DFT results

compound	symmetry	case	method	remark	result
BeSiAsP	Cc	-	DFT (r2SCAN)	-	largest longitudinal piezoelectric stress constant 0.25 C/m²; largest longitudinal piezoelectric charge coefficient 1.4 pC/N; largest shear piezoelectric strain coefficient 2.2 pC/N; magnitude of d_h 0.4 pC/N; maximum longitudinal piezoelectric voltage coefficient 15.0 mV m/N; (k_t²)_max 0.3 %
Ba2MgSi2O7	C2/c	at 300 K	DFT (r2SCAN)	-	cutoff frequency for 50% of the phonon heat transport 53 cm⁻¹; cutoff frequency for 90% of the phonon heat transport 354 cm⁻¹
Ag(BF4)2	C2/m	-	r2SCAN+rVV10 and HSE06	-	high-frequency dielectric constant 2.29; ionic contribution to the dielectric constant 3.14; index of refraction 1.51; double refraction 0.220; reflectivity below the band gap 0.042; α_el 8.79 Å³ per formula unit
GeSb4S7	P-3m1	-	r2SCAN+rVV10	-	bulk modulus 34 GPa
1T-hafnium(IV) telluride	P-3m1	at T = 600 K	r2SCAN+rVV10	-	κ-weighted median phonon group velocity for transport along the least conductive direction 0.98 km/s; median relaxation time of heat-carrying phonons along the lowest-κ direction 43 ps
Mg14MnVO16	P4/mmm	-	r2SCAN+U and HSE06	-	position of the strongest infrared absorption band 390 cm⁻¹; intensity of the strongest IR band 9513 km/mol; sum of infrared (IR) band intensities 19231 km/mol; wavenumber of the highest-lying longitudinal polar phonon 707 cm⁻¹
AgZnGaTe3	Cm	electrons	r2SCAN with spin–orbit coupling	The undoped crystal's own electrons and holes change the coefficient by 10 μV/K or more up to 10¹⁸ per cm³ at 600 K and up to 10¹⁹ at 900 K, and the second set's often at heavier doping and lower temperature too. Those values hang on the gap, and on giving electrons and holes the same relaxation time. r2SCAN usually makes a gap too narrow. HSE06 gives these bands a gap of 0.83 eV	peak τ-scaled power factor σS²/τ at 300 K under the constraint abs(S) ≥ 100 μV K⁻¹ 4.8 ×10¹⁰ W/(m K² s); peak τ-scaled power factor σS²/τ at 600 K under the constraint abs(S) ≥ 100 μV K⁻¹ 18 ×10¹⁰ W/(m K² s)
CaCoIrSi2	I-4m2	-	PBEsol with spin–orbit coupling	-	superconducting Tc (mu* = 0.10) 0.00 K; superconducting Tc (mu* = 0.16) 0.00 K
ZnMnGa4Se8	C2	-	r2SCAN+rVV10 and PBEsol+U	signs depend on the cell's orientation	piezo constant e34 -0.07 C/m²; piezo constant e36 0.02 C/m²
CaAu5	F-43m	-	DFT (r2SCAN)	-	rms atomic displacement of calcium per Cartesian direction at 0 K 0.056 Å; rms atomic displacement of gold per Cartesian direction at 0 K 0.041 Å
Ba3CaIr2O9	C2/c	-	DFT (r2SCAN)	-	rms vibrational amplitude of Ir in the a direction at 298 K 0.066 Å; √⟨u_b²⟩ of Ir at 298 K 0.066 Å; 298 K rms displacement ⟨u_c²⟩^(1/2) of iridium atoms 0.062 Å; rms vibrational amplitude of O in the a direction at 298 K 0.106 Å; √⟨u_b²⟩ of O at 298 K 0.106 Å; 298 K rms displacement ⟨u_c²⟩^(1/2) of oxygen atoms 0.104 Å
In8As7P	F-43m	at T = 300 K	r2SCAN+rVV10	-	cutoff frequency for 50% of the phonon heat transport 31 cm⁻¹; cutoff frequency for 90% of the phonon heat transport 60 cm⁻¹